{"compound": "KHTe", "space_group": "No. 38", "method": "r2SCAN+rVV10", "atomic volume [A^3/atom]": 30}
{"compound": "zinc-blende LiF", "space_group": "F-43m", "method": "r2SCAN+rVV10", "max. k_t² [%]": 8.9, "maximum longitudinal piezoelectric strain coefficient [pC/N]": 8.4, "highest longitudinal piezoelectric stress constant [C/m2]": 0.62, "maximum longitudinal piezoelectric voltage coefficient [mV m/N]": 193.4, "hydrostatic piezoelectric coefficient d_h [pC/N]": 0.0, "maximum shear-mode piezoelectric charge coefficient [pC/N]": 14.6}
{"compound": "PbBeGeO4", "space_group": "No. 82", "method": "HSE06", "calculated electronic band gap [eV]": 4.7}
{"compound": "La-Sc-Zr compound LaScZr", "space_group": "No. 187", "method": "r2SCAN", "net magnetic moment μ [Bohr magnetons per atom]": 0.0}
{"compound": "rubidium lithium mercury antimonide (RbLiHg2Sb2)", "space_group": "No. 164", "method": "r2SCAN", "E_f [eV per atom]": -0.4}
{"compound": "yttrium aluminum hydride (Y2AlH2)", "space_group": "No. 139", "method": "r2SCAN", "r2SCAN electron-phonon resistivity at 300 K in the lowest-resistivity direction [uOhm cm]": 17.48}
{"compound": "rhombohedral AlF3", "system": "temperature: 300", "method": "r2SCAN", "Γ_4ph/Γ_total of heat-carrying phonons at 300 K (r2SCAN, BTE) [%]": 7, "phonon mean free path at 50% cumulative lattice thermal conductivity at 300 K (BTE, r2SCAN) [nm]": 12.8}
{"compound": "lithium magnesium platinum antimonide (LiMg2Pt2Sb2)", "space_group": "No. 115", "method": "phonons alone in r2SCAN, at 300 K", "electron λ_mfp (300 K, r2SCAN) [nm]": 15.3}